formula; symmetry; case; method; remark; result
Ca4Al3Si; Pmm2; Ga substituting for Si, 1 in 4; HSE06 hybrid DFT; -; electronic DOS in a window of about ±0.4 eV centered on the Fermi energy 0.431 states/eV per atom
CoFeNi4; P3m1, #156; Ru_Fe center, 25% Ru; r²SCAN+rVV10; -; "electronic DOS in a window of about ±0.4 eV centered on the Fermi energy 1.054 states/eV per atom; spin polarisation near the Fermi level -68.75 %; total spin magnetic moment of the cell 28.81 μB; largest single-site spin moment (m_max) 2.892 μB"
merenskyite (palladium ditelluride); -; Ga_Pd center, 1 in 9; DFT (PBEsol); -; electronic DOS in a window of about ±0.4 eV centered on the Fermi energy 0.456 states/eV per atom
PtRh2Sn; P4/mmm, #123; neutral Vac_Sn center, 32-atom cell; HSE06 hybrid DFT; -; electronic DOS in a window of about ±0.4 eV centered on the Fermi energy 0.559 states/eV per atom
Ga3La2NiPt4; P-4m2, #115; neutral Ni_Pt center (site 3 of 3), 30-atom cell; HISS; -; electronic DOS in a window of about ±0.4 eV centered on the Fermi energy 0.389 states/eV per atom
Ge4La2Pd3Zn; C222, #21; Sn_Ge center (site 2 of 3), 1 in 12; DFT (PBEsol); -; electronic DOS in a window of about ±0.4 eV centered on the Fermi energy 0.419 states/eV per atom
B2 RhAl; Pm-3m; -; sX-LDA; -; electronic DOS in a window of about ±0.4 eV centered on the Fermi energy 0.248 states/eV per atom
CuFe3Ni2Pd; P1, #1; -; HISS; -; "electronic DOS in a window of about ±0.4 eV centered on the Fermi energy 0.268 states/eV per atom; spin polarisation near the Fermi level -25.39 %; largest single-site spin moment (m_max) 3.307 μB"
In5Ir; I4/mcm, #140; -; DFT (PBEsol); -; electronic DOS in a window of about ±0.4 eV centered on the Fermi energy 0.393 states/eV per atom
1T'-tantalum ditelluride; C2/m, #12; P_Te center (site 2 of 3), 1 in 18; r²SCAN+D3(BJ); doubtful: the cells may differ in a second way, such as a distortion that only some of them made, so their differences needn't come from the stated change; electronic DOS in a window of about ±0.4 eV centered on the Fermi energy 0.367 states/eV per atom
AuIn2; P31m, #157; Pd_Au center (site 1 of 2), 1 in 9; optB88-vdW; -; electronic DOS in a window of about ±0.4 eV centered on the Fermi energy 0.408 states/eV per atom
As5In6Sb; P-1, #2; -; HSEsol; -; electronic DOS in a window of about ±0.4 eV centered on the Fermi energy 0.407 states/eV per atom
B2Fe2NbTa; Amm2, #38; neutral Vac_Ta center, 30-atom cell; HSE06 hybrid DFT; -; "electronic DOS in a window of about ±0.4 eV centered on the Fermi energy 0.270 states/eV per atom; spin polarisation near the Fermi level -17.68 %; total spin magnetic moment of the cell 25.06 μB; largest single-site spin moment (m_max) 3.089 μB"
MnAu14Ge; Amm2; neutral Mn-on-Au antisite (site 6 of 7), 32-atom cell; DFT (PBEsol); -; "electronic DOS in a window of about ±0.4 eV centered on the Fermi energy 0.392 states/eV per atom; spin polarisation near the Fermi level -14.79 %; total spin magnetic moment of the cell 12.16 μB; largest single-site spin moment (m_max) 4.138 μB"
Sc6PtSn2; P31m; Cd substituting for Sn, 1 in 12; r2SCAN meta-GGA; -; electronic DOS in a window of about ±0.4 eV centered on the Fermi energy 1.131 states/eV per atom
Mo2S8TaW; Imm2, #44; -; MGGAC; -; electronic DOS in a window of about ±0.4 eV centered on the Fermi energy 0.221 states/eV per atom
Co8Ge5Si3; R3, #146; neutral Si_Ge center (site 3 of 3), 32-atom cell; r²SCAN+rVV10; -; electronic DOS in a window of about ±0.4 eV centered on the Fermi energy 0.507 states/eV per atom
YTa2N4; Cmcm; -; DFT-LDA; -; electronic DOS in a window of about ±0.4 eV centered on the Fermi energy 0.168 states/eV per atom
Cu6NiPt; P4/mmm, #123; -; r2SCAN meta-GGA; -; "electronic DOS in a window of about ±0.4 eV centered on the Fermi energy 0.577 states/eV per atom; E_mix (ref. PtCu3 and NiCu3, both Pm-3m) 8.312 meV atom⁻¹"
Co2MoRu7; Cm, #8; neutral Vac_Co center (site 1 of 2), 30-atom cell; DFT (PBEsol); -; electronic DOS in a window of about ±0.4 eV centered on the Fermi energy 1.054 states/eV per atom
La2PdRu; Fm-3m, #225; neutral Vac_Ru center, 32-atom cell; TM; -; electronic DOS in a window of about ±0.4 eV centered on the Fermi energy 0.627 states/eV per atom
Hf2O8TiV; Pmmm, #47; neutral vanadium on the Hf site (site 2 of 2), 36-atom cell; DFT (PBEsol); -; "electronic DOS in a window of about ±0.4 eV centered on the Fermi energy 0.270 states/eV per atom; spin polarisation near the Fermi level 94.91 %; total spin magnetic moment of the cell 4 μB; largest single-site spin moment (m_max) 0.939 μB"
GaTiZnZr; I-4m2, #119; -; rMS-RPBEl; -; electronic DOS in a window of about ±0.4 eV centered on the Fermi energy 0.743 states/eV per atom
Ag3Sr2Zn; Fmmm, #69; Hf_Sr center (next to 8 Ag and 4 Zn), 1 in 12; HSE06 hybrid DFT; -; electronic DOS in a window of about ±0.4 eV centered on the Fermi energy 0.495 states/eV per atom